DFT results

CH₃CH_ad → CH₂CH_ad + H_ad on the (010) facet of ScSi terminated by both Sc and Si (axis lengths c < a < b)
functional: harmonic transition-state theory on r2SCAN+rVV10//rev-vdW-DF2
remark: the same calculation in rev-vdW-DF2 missed its lab check on barriers
log10 of the forward rate coefficient in s⁻¹ at 200 °C: 8.2
log10 of the forward rate coefficient in s⁻¹ at 300 °C: 9.0
log10 of the forward rate coefficient in s⁻¹ at 400 °C: 9.5
base-10 logarithm of the per-site reverse rate constant in s⁻¹ at 300 °C and unit coverages: 4.8

amorphous In-Ga-Zn oxide (In:Ga:Zn = 5:1:3), Zn atom (bonded to 4 O at 1.97 to 2.06 Å), defect-free, quenched sample 3
functional: HSE06 on r2SCAN geometries
remark: such values missed their lab check; a learned potential made the glass
C_Q(⁶⁷Zn): 11.5 MHz

1L WSe₂ covered by amorphous HfO₂, Se atom (bonded to 3 W at 2.51 to 2.52 Å; 1.6 Å into the monolayer WSe2 from the interface) in a stack
functional: r2SCAN ΔSCF on HSE06+D3(BJ) geometries
remark: atoms' shifts narrowly missed their lab check; one small model of the interface
core-level Se 3d binding-energy shift (relative to the mean line inside the monolayer WSe2): 0.01 eV

substitution step from [TeF(OH)₃(H₂O)] + HF to [TeF₂(OH)₂(H₂O)] + H₂O in water
functional: ωB97M-V/SMD//B3LYP-D4 with 12 explicit outer waters
remark: not checked against measurements, and ωB97M-V/SMD's mean absolute error on binding constants is 1.8 log units
log10 equilibrium constant (25 °C): 4.1
standard reaction free energy ΔG° at 25 °C: -23.5 kJ/mol

hydroxylated m-HfO₂(1̄11) slab with 2.3 singly coordinated and 2.3 bridge-bonded OH groups per nm² of surface, C atom (in C3H9HfO3; bonded to 3 H and O; one of 3 alike) of the adsorbed product of the step O-H* + Hf(OMe)4 → O-Hf(OMe)3* + MeOH, adsorption density 0.76 nm⁻²
functional: HSE06 ΔSCF on r2SCAN+rVV10 geometries
remark: its lab check passed, but had no case like this; the product may have lower forms
C 1s XPS peak position on a binding-energy scale zeroed at the adsorbate-free surface's vacuum level and calibrated with one measured line: 292.02 eV

Ga_Al defect in the topmost plane of the Al-terminated (100) surface of RuAl
functional: rev-vdW-DF2
vertical offset of Ga above the highest atoms of the clean substrate: 0.08 Å
distance of Ga from the ideal lattice position: 0.08 Å
shortest Ga–Ru distance: 2.50 Å
shortest Ga–Al distance: 2.91 Å
Ga Bader charge: 0.20 e
maximum displacement of the host atoms: 0.01 Å

zincblende GeSi [F4̄3m], V_Si-B_Si complex, an ordered alloy, charge 0, spin 1/2, about Cs symmetry, nucleus: Ge with 3 Si at 2.40 to 2.41 Å, with the most spin
functional: DD-PBE0 on HSE06 geometries
remark: the isotropic part lacks core polarization
isotropic component of the germanium-73 hyperfine tensor: -148 MHz
uniaxial part (A∥ − A_iso)/2 of the Ge-73 hyperfine tensor: -16.2 MHz

a-In–Ga–Zn–O with cation ratio In:Ga:Zn = 1:3:2, Ga atom (bonded to 4 O at 1.82 to 1.89 Å) (the 2nd highest in coupling of 3 such), pristine structure from quench run 1
functional: HSE06 on r2SCAN geometries
remark: such values missed their lab check; a learned potential made the glass
⁷¹Ga C_Q: 20.1 MHz

a-Al₂O₃ with a surface OH coverage of 7.2 per nm², reaction MoCl5 → MoCl4* + Cl* at a full inhibitor layer of methanethiol (bound by MeSH + OH* → CH3S* + H2O; 4.5 per nm²), A = 1.11 nm², P = 10 Pa
functional: transition-state theory on HSE06-D3(BJ)//r2SCAN+rVV10
remark: not checked against measurements; from a constrained structure, not a true saddle; one patch of a glass that a learned potential made; the slab has a lower form; with estimated vibrations
log10[k(400 °C)/s⁻¹] for the adsorbed precursor state reacting: 0.4

single Ru adatom at an A step (with a square microfacet) of Ag(111)
functional: transition-state theory on r2SCAN+rVV10
remark: this method missed its lab check on barriers; the adatom is metastable, as it's lower once it enters or rearranges the surface; the prefactor is assumed, and may be tenfold off; only a scale, as the barrier is under 3 kT
exchange-mediated step-descent rate per path, 250 °C: 5.3e+10 s⁻¹
exchange-mediated step-descent rate per path, 400 °C: 1e+11 s⁻¹

Cl-loss channel forming SiHBr₂⁻ in DEA to gaseous SiHClBr₂
functional: ωB97M-V//ωB97X-D3(BJ)
remark: not checked against measurements
thermodynamic energy threshold E_thr at 0 K: 2.03 eV

P adlayer on IrSi(011) with Si termination, indexed with b < a < c, slab cell with a surface area of 1.57 nm²
functional: r2SCAN+rVV10//rev-vdW-DF2
remark: not checked against measurements
mean reaction energy per adsorbate for forming the adlayer from PH₃(g) and H₂(g), at 0.6 nm⁻²: -0.97 eV
mean reaction energy per adsorbate for forming the adlayer from PH₃(g) and H₂(g), at 5.1 nm⁻²: -0.88 eV
mean reaction energy per adsorbate for forming the adlayer from PH₃(g) and H₂(g), at 7.6 nm⁻²: -0.91 eV
mean reaction energy per adsorbate for forming the adlayer from PH₃(g) and H₂(g), at 10.2 nm⁻²: -0.93 eV
mean reaction energy per adsorbate for forming the adlayer from PH₃(g) and H₂(g), at 10.8 nm⁻²: -0.89 eV
mean reaction energy per adsorbate for forming the adlayer from PH₃(g) and H₂(g), at 15.3 nm⁻²: -0.66 eV